intermetallic Pt2CoAl3 (P4/mmm, No. 123), same cell size and shape as Rh2CoAl3
functional: r2SCAN meta-GGA
DOS within ~0.2 eV of EF: 0.291 states/eV per atom
electron spin polarization in an energy window around EF: -1.64 %
largest single-site spin moment (m_max): 1.041 μB

NaCaSbCl6 (P312, No. 149)
functional: PET-OMat-S (machine-learned potential)
lowest optical-branch frequency at the BZ center (negative for an imaginary mode): 50.43 1/cm

titanium vanadium oxide TiVO4 (Pmc21, No. 26)
functional: DFT-LDA
remark: doubtful: it includes the strain energy of another functional's geometry
formation energy: -2.99 eV/atom

magnesium cobalt oxide Mg2CoO3 (Immm, No. 71)
functional: rigid-ion Morse (force field)
remark: not the ground state
VRH shear modulus G: 98.71 GPa
E_Hill: 247.0 GPa
largest normal-mode wavenumber at the simulation cell's Brillouin-zone center: 685.5 1/cm
Poisson's ratio from the Hill-averaged bulk and shear moduli: 0.251
isotropic aggregate VP: 8.111 km s⁻¹
transverse sound velocity vt of the polycrystalline aggregate: 4.676 km s⁻¹